First-principles data

ZrRuCoGe (P42/mmc) by PBEsol+DMFT => largest lasting moment of a d shell in the paramagnet 0.628 μB, largest instantaneous moment of a d shell 1.482 μB, mass enhancement of the quasiparticles 2.015